{"compound": "methylated amorphous SiO2 (a model of SiOCH), with 2.8 Si-CH3 and 1.4 OH per nm²", "system": "isopropoxodimethylaluminium adsorbed, 1.45 nm² cell", "method": "optB88-vdW//r²SCAN+rVV10", "remark": "not checked against measurements; one patch of a glass that a learned potential made; the slab may have a lower form", "molecular adsorption energy (negative if bound) [eV]": -1.40}